transition-state theory on r²SCAN+rVV10 run on OH-terminated amorphous Al2O3 (7.2 OH nm⁻²), reaction [C4H10O3P]* + Mo(cht)(CO)3 → [C4H10O3P]Mo(cht)(CO)2* + CO (Mo(cht)(CO)3 = tricarbonyl(cycloheptatriene)molybdenum) at a full inhibitor layer of butylphosphonic acid (bound by BuPO3H2 + OH* → PC4H10O3* + H2O; 5.4 per nm²), in-plane cell area 1.11 nm², pressure of the gas 10 Pa (remark: not checked against measurements; a higher saddle may lie on the way; from a constrained structure, not a true saddle; one patch of a glass that a learned potential made; the reference layer relaxed to a lower form; the slab has a lower form; with estimated vibrations) finished: log10 of the net rate per site in s⁻¹, ignoring competing reactions (150 °C) = -28.4, log10 of the net rate per site in s⁻¹, ignoring competing reactions (250 °C) = -23.4, log10 of the net rate per site in s⁻¹, ignoring competing reactions (350 °C) = -20.0
r²SCAN+rVV10 with PBEsol's Born charges and ε∞ run on rutile TiO2 with 1 Ti replaced by Hf in a supercell of 8 formula units, (001) film at +2% biaxial strain, space group C2, the ideal rutile cell's axes a ≤ b, single domain at 0 K and fixed strain (remark: this method missed its lab check; functionals disagree on how polar it is; the cell is polar, so this may be a frozen ferroelectric's response; undoped rutile TiO2 comes out much too soft) finished: permittivity between fields of ±1 MV/cm (normal to the film) = 181, polarization induced by 1 MV/cm (normal to the film) = 15.94 μC/cm², energy density stored at 1 MV/cm (normal to the film) = 7.74 J/cm³
HSE06 ΔSCF on r²SCAN+rVV10 geometries run on α-cristobalite SiO2(101) surface with 4.9 single silanol groups per nm², surface O atom (bonded to H and Si, and to Al of the adsorbate; donating an H bond to O; 0.1 Å below the adsorbate-free surface's top heavy atom) beside the adsorbed product of the step O-AlMe2* + H → O-AlMe* + CH4 (earlier: AlMe3 monomer binds at O-H and loses Me as CH4), 0.61 nm⁻² coverage (remark: its lab check passed, but had no case like this; the product may have lower forms) finished: core-level O 1s binding energy (from the vacuum level of the adsorbate-free surface, calibrated to one measured line) = 539.56 eV, core-level O 1s binding-energy shift (relative to the substrate's own line) = 1.61 eV
r²SCAN+rVV10 run on β-Si3N4(0001) with 6.0 NH2 and 6.0 NH per nm², band of the bend of NH bonded to two Si (the higher in wavenumber of 2 such; one mode per cell) at the reacting site before the step N-H* + SiMe2(NMe2)2 → N-SiMe2(NMe2)* + HNMe2, 1.5 nm² cell (remark: not checked against measurements) finished: infrared intensity (per cell, field normal to the surface) = 9.2 km/mol
a collision-limit estimate on PBE0-D3(BJ) run on gas-phase reaction LaCl3(SMe2) → LaCl3 + Me2S (remark: not checked against measurements) finished: log10 of an upper bound on the high-pressure rate constant in s⁻¹ (200 °C) = 6.7, log10 of an upper bound on the high-pressure rate constant in s⁻¹ (300 °C) = 8.7, log10 of an upper bound on the high-pressure rate constant in s⁻¹ (400 °C) = 10.1
RPBE//rev-vdW-DF2 run on dissociation of adsorbed cyclo[CCCH2CHCHCHCH2CH] into cyclo[CCCH2CHCHCCH2CH]* and H* on Rh(211) finished: activation barrier from the adsorbed reactant = 1.37 eV
HSE06 on r²SCAN+rVV10 geometries run on Al-doped rutile TiO2 with 4 Al replacing Ti and 2 O vacancies per 8 formula units, lowest in energy of the arrangements tried, cell shape and volume relaxed, space group P1 (remark: not checked against measurements; the rutile cell is probably only metastable) finished: theoretical band gap = 4.12 eV
transition-state theory on CCSD(T)//PBE0-D3(BJ) with Lindemann falloff run on the gas-phase reaction Si(CH3)3(OC(CH3)(CHC(CH3)(O))) → Hacac + Si(CH2)(CH3)2, Hacac: acetylacetone (enol) (remark: the same calculation in ωB97M-V missed its lab check on main-group rates) finished: log10 of the rate constant in s⁻¹ (300 °C, in 100 Pa of N2) = -14.6
DFT (r2SCAN) run on silicon dangling bond back-bonded to three silicon atoms near the interface of Si2N2O with Si(001), 1.0 Å into the Si from interface 2, total charge +1, reaction: Si-H + H in a bond of the channel → bare Si + H2 (remark: one path at one site in one model; the H2 is bound to the site; the reactants have a lower arrangement; only H's modes are counted; the same calculation in HSE06 missed its lab check) finished: zero-point correction to the forward barrier (with hydrogen) = -0.067 eV, zero-point correction to the forward barrier (with deuterium) = -0.048 eV, zero-point correction to the reverse barrier (with hydrogen) = -0.065 eV, zero-point correction to the reverse barrier (with deuterium) = -0.046 eV, zero-point correction to the reaction energy (with hydrogen) = -0.003 eV, zero-point correction to the reaction energy (with deuterium) = -0.002 eV
r²SCAN on r²SCAN+rVV10 geometries run on bare a-InGaZnO4, F atom (bonded to C; F-C 1.34 Å; one of 3 alike) of intact adsorbed hexafluoroacetylacetone (enol), 0.86 nm⁻² coverage (remark: one small patch, and a learned potential made the glass; at best metastable, as a reacted form is lower; a bond of the surface opens) finished: Bader charge of F (ground state) = -0.66 e, Bader charge of F (with the core hole, counting its charge) = 0.07 e, adsorbate's gain of Bader electrons with the core hole (which overstates the charge transfer) = 0.17
DFT (r2SCAN) run on TaP (I41md), free-standing 0.78 nm diameter [100] nanowire, 10 atoms per repeat, as Ta5P5, 300 K, current along the wire (remark: not checked against measurements; very sensitive to the Fermi level) finished: ballistic conductance = 2.48 G₀, ballistic conductance per cross-sectional area = 0.405 ×10¹⁵ S/m², ratio to the bulk's ballistic conductance per area = 7.94, ratio to the bulk's conductivity (at the same constant relaxation time) = 7.42
r²SCAN+rVV10//rev-vdW-DF2 run on gaseous Ga2(dmae)2(Me)4 in the saturated vapor over solid Ga2(dmae)2(Me)4, molecular crystal, space group Pna21, hypothetical packing copied from the In analogue (remark: the same calculation in rev-vdW-DF2 missed its lab check on differences between like compounds; melting and decomposition are ignored) finished: mole fraction (at the temperature where the vapor pressure is 1 Torr) = 0.86
hybrid DFT (HSE06) run on substrate-free 1L-MoSi2N4 with one adsorbed H atom (remark: depends on the cell's size; one charge is never the lowest in HSE06 (negative U); such values missed their lab check) finished: transition level above valence band (0/-1) = 0.94 eV, transition level below conduction band (0/-1) = 1.34 eV, transition level relative to the vacuum level (0/-1) = -4.85 eV
r²SCAN on r²SCAN+rVV10 geometries run on organosilicate glass (SiCOH) with CH3/Si = 1/3 (Si30C10O55H30 model), one Cl2 molecule (remark: not checked against measurements; the glass is a bond-switching model; in some cells a lower path may be missing, or the top is approximate, as no saddle converged) finished: barrier to permeation (highest point of the easiest path through the glass, relative to the free gas, median over 5 cells) = 0.83 eV, barrier to diffusion (highest point of the easiest path through the glass, relative to the lowest site, median over 5 cells) = 1.04 eV
rev-vdW-DF2 run on clean Si0.75Ge0.25(001)-2×1, band of the antisymmetric Ge-H stretch of GeH3 bonded to Si (one mode per cell) at the reacting site after the step GeH4(g) → GeH3* + H* (at the two atoms of one dimer (bare Si and bare Si)), computational cell 2.4 nm² in area (remark: the product may have lower forms) finished: harmonic wavenumber = 2067 cm-1
r²SCAN on r²SCAN+rVV10 geometries run on amorphous sp²-BN, one Kr atom, guest in the most stable position of one cell, its centre 2.87 Å from the nearest atom of the empty glass, nearest guest–host pair Kr–N at 3.05 Å (remark: not checked against measurements; the glass is a bond-switching model) finished: solution energy (from the free gas, negative if bound) = 0.38 eV